Calculated properties

According to r²SCAN+rVV10//rev-vdW-DF2, SiH₃CH₃ on NbSi₂(101̄2) with Si termination and an Cl precoverage of 9.1 per nm² (surface cell area 1.53 nm²) (remark: the layer has a lower arrangement that the search missed; the search may have missed a lower arrangement of the layer; may include a further rebuilding of the surface; a rough estimate, and no saddle) has an adlayer penetration energy, referenced to the gas-phase molecule of 0.91 eV.